With PBEsol, we obtain for Hf2 Mo1 Si6 [C222] a Debye temperature from elastic wave velocities of 546.5 K.